First-principles data

CrNiCs₂Se₄ (#15); r²SCAN+rVV10; electron density of states mass 5.2 m_e; effective density of conduction states at 300 K 3e+20 per cm³; distance to the next conduction band of its spin 0.00 eV; hole mass 5.1 m_e; hole density of states mass 5.1 m_e; effective density of valence states at 300 K 2.9e+20 per cm³
C₈H₉I₃O₂Te (#2); r²SCAN+rVV10; electron density of states mass 4.0 m_e; effective density of conduction states at 300 K 2e+20 per cm³; distance to the next conduction band 0.09 eV; hole mass 1.3 m_e; hole density of states mass 3.0 m_e; effective density of valence states at 300 K 1.3e+20 per cm³
Sr2IrO5 (Pnma); r²SCAN; electron density of states mass 4.2 m_e; effective density of conduction states at 300 K 2.2e+20 per cm³; distance to the next conduction band of its spin 0.01 eV; hole mass 3.2 m_e; hole density of states mass 6.1 m_e; effective density of valence states at 300 K 3.8e+20 per cm³
Cs4Ca3PuCl12 (Im-3m); r²SCAN+rVV10; electron density of states mass 1.7 m_e; effective density of conduction states at 300 K 5.7e+19 per cm³; distance to the next conduction band of its spin 0.00 eV; distance to the conduction bottom of the other spin 0.13 eV; hole density of states mass 13 m_e; effective density of valence states at 300 K 1.2e+21 per cm³